DFT results

Q: What does PBEsol on HSE06 geometries give for the In_Sn–F_O pair in rutile SnO2 (P42/mnm, No. 136) (charge +1, spin 1/2, about Cs symmetry, nucleus: Sn with 6 O at 2.01 to 2.18 Å, 2.18 Å from the atom with the most spin) (remark: the isotropic part lacks core polarization)?
A: The isotropic component of the tin-119 hyperfine tensor is 130 MHz and the anisotropic ¹¹⁹Sn hyperfine coupling constant b (A∥ = a + 2b) is 3.33 MHz.

Q: What does HSE06 hybrid DFT give for a Si dangling bond (backed by three N) with added SH near the interface of Si3N4 on the polar faces of GaN (1.0 Å into the amorphous Si3N4 from interface 2, the N face, (000-1), of GaN against Si3N4) (remark: one site in one model; the passivant also bonds to other atoms; the passivant doesn't stay bonded at the defect; the defect moves or rebonds away from this site; this method missed its lab check)?
A: The isotropic S-33 hyperfine coupling constant of the atom with the largest spin density, charge state +3 is 45.7 MHz.

Task: estimate the rev-vdW-DF2 on r2SCAN+rVV10 geometries result for one Ar atom in TiSi2O6 (amorphous) (at one cell's lowest site, centred 2.72 Å from the nearest atom of the undisturbed glass, closest contact Ar to O 2.95 Å) (remark: not checked against measurements; a learned potential made the glass; bonds of the glass change; counted from a lower form of the glass).
Answer: dissolution energy (referenced to the free gas, negative if favorable) 0.06 eV

Q: What does LAK on r2SCAN geometries give for a Zn atom (bonded to 5 O; 3.74 Å from the defect) at an O vacancy holding one H (charge -1; as H on metal; the missing O was bonded to 1 Ga and 3 Zn; nearest metals Zn at 1.7 Å, Ga at 1.9 Å, Zn at 1.9 Å, Zn at 2.0 Å and Zn at 3.5 Å) in amorphous Ga-Zn-O with Ga:Zn = 1:2 (remark: such values missed their lab check; a learned potential made the glass; it may ionize in a larger cell; metals trap two of the electrons, and in HSE06 such forms are almost never as stable as charge +1)?
A: The C_Q(⁶⁷Zn) is 33.3 MHz.

Q: What does rev-vdW-DF2//r2SCAN+rVV10 give for the etch step (*N)2(*NH)SiF + Cl(g) → (*N)2SiClF + *NH• (Cl• breaking the Si-N back bond (to *NH), from the Si side) on β-Si3N4(0001) surface terminated with 6.0 F and 6.0 NH per nm² (1.50 nm² cell) (remark: r2SCAN+rVV10 missed its lab check on barriers; a higher saddle may lie on the way; a lower path may exist; any barrier to the etchant's arrival is left out; other bonds change too; semilocal DFT tends to lower or remove radicals' barriers; the saddle covers only a later part of the step; the saddle covers only part of the step; the saddle may be that of another motion)?
A: The backward reaction barrier is 0.26 eV.

Task: estimate the r2SCAN meta-GGA result for non-polar orthorhombic (Pbcn) Hf0.5Zr0.5O2 with Si on 3.12% of the cation sites and Ce on 3.12% of the cation sites (stress-free, one quasi-random Hf15Zr15SiCeO64 cell) (remark: not checked against measurements).
Answer: total energy difference with respect to the polar Pca2_1 polymorph 39.1 meV per formula unit

Q: What does r2SCAN ΔSCF on r2SCAN+rVV10 geometries give for an I atom (bonded to Ti, and to Ti of the surface; one of 4 alike) of intact adsorbed TiI4 on bare (001) surface of C54-TiSi2 (coverage 0.64 per nm²) (remark: its lab check passed, but had no case like this; the thin slab distorts; the surface is metastable, as it has a lower form; partly dissociated, with a bond stretched by over 18%)?
A: The I 3d5/2 binding energy (referenced to the Fermi level, calibrated to one measured line) is 619.56 eV.

Q: What does r2SCAN+rVV10 give for the HBr/monoclinic ZrO2(001) adsorption system, bare surface (coverage 0.93 per nm², reacted: split into Br (on Zr) and H (on O), 1 Br-H bond opened) (remark: not checked against measurements; the surface is metastable, as it has a lower form)?
A: The ΔE_ads, reactive, from the gas phase (exothermic < 0) is -2.96 eV.